Simulation summary

With DFT-HSE06, we obtain for Sc2RuIn (space group P4/mmm, tetragonal) (at 3 GPa) a computed band gap of 0.00 eV.
Calculations on Zn4SSe3 (space group P3m1) (at 3 GPa) with DD-RSH-CAM yield a computed band gap of 3.25 eV.